According to HISS, the (10-11) surface of Cu2SnP2 (P-3m1) (8.8 Å film) (remark: doubtful: it includes the strain energy of another functional's geometry) has a surface formation energy of 0.51 J m⁻².
At the HSE06 level, the (0001) facet of Ir3Rh (P63/mmc) (film 4.4 angstroms in thickness) (remark: doubtful: it includes the strain energy of another functional's geometry) shows a surface formation energy of 2.43 J m⁻².
According to BEEF-vdW, the (100) facet of Be4B (tetraberyllium boride) (P4/nmm) (film 8.3 angstroms in thickness) has a surface formation energy of 2.23 J m⁻².
According to PET-MAD-S 1.6 (machine-learned potential), the (100) surface of In5P2As3 (C2) (4.7 Å film) has a surface formation energy of 1.01 J m⁻².
At the r²SCAN level, the (0001) surface of Fe3Pt (P63/mmc) (19.2 Å film) shows a surface formation energy of 2.01 J m⁻².
At the PBEsol level, the (110) facet of Ti2Al3 (P4/m) (film 8.9 angstroms in thickness) shows a surface formation energy of 2.40 J m⁻².
At the PBEsol level, the (100) facet of InMnF3 (C2/m) (film 16.2 angstroms in thickness) (remark: not the ground state) shows a surface formation energy of 0.19 J m⁻².
According to r²SCAN, the (110) surface of RuCo4Ni (Amm2) (6.4 Å film) has a surface formation energy of 2.58 J m⁻².